With HSE06, we obtain for Hf2ScTlS6 (P-31m) a computed band gap of 2.11 eV.
Calculations on ZnBeAlPN4 (I-4) with r2SCAN yield a volume of 9.3 Å³/atom.
With r2SCAN, against HSE06's band edges, we obtain for interstitial H in Cu3LaS3 (Pnma) a defect's donor level, below the conduction-band bottom of 1.22 eV, a defect's acceptor level, above the valence-band top of 0.61 eV, a defect's deepest level, from the nearer band edge of 0.61 eV and a formation energy of interstitial H⁺ at the valence-band top of 1.18 eV.
Calculations on CaAl2Te2S2 (R-3m) with the study of doping limits (r2SCAN+rVV10, against HSE06's band edges) yield a p-type doping limit above the valence-band top of 1.26 eV, a n-type doping limit below the conduction-band bottom of -0.09 eV and a higher doping limit of 1.26 eV.
Calculations on the W3Ti2SbAs9 (001) surface (C2/m) with BEEF-vdW, on RPBE's structures yield an adsorption energy of H by BEEF-vdW of -0.12 eV, an adsorption energy of CO by BEEF-vdW of -1.19 eV and an adsorption energy of H less that of CO by BEEF-vdW of 1.07 eV.
With r2SCAN, we obtain for ZnTiGe (I4/mmm) a shear modulus of 62 GPa and a Young's modulus of 158 GPa.
Calculations on H8Si9C4O15F6 (P1) with G0W0 from r2SCAN, before the exciton yield a computed band gap by G0W0, before the exciton of 7.93 eV.
Experiment gives WSi2 (I4/mmm) a work function of 4.7 eV (approximate mid-value of reported values). With r2SCAN, we obtain for the tetragonal WSi2 (001) surface a work function of 4.60 eV.
Calculations on SrRuSb (P4/nmm) with r2SCAN+rVV10 yield a volume of 24.9 Å³/atom.
Calculations on the neutral S vacancy in Pd4S (P-42_1c) with r2SCAN yield a change of the net moment by a vacancy of 0.00 μB.
Calculations on BaLaTh2Sb3Te (P4/mmm) with r2SCAN yield a density of 7.30 g/cm³, an energy above competing phases of 110 meV/atom, a cohesive energy of 4.83 eV/atom and a states at Fermi level of 0.41 per eV per atom.
Calculations on Re2NiO8 (P2_13) with r2SCAN+U yield a net magnetic moment of 0.00 μB/atom.